Crystal & Space group & Functional & Remark & Energy relative to the composition-weighted average of PbSiGe2 and PbSiC2 in their Amm2 forms [meV atom⁻¹] \\
\hline
orthorhombic Pb4Si4Ge3C5 & Imm2, orthorhombic & SCAN & doubtful: it includes the strain energy of another functional's geometry & 70.66 \\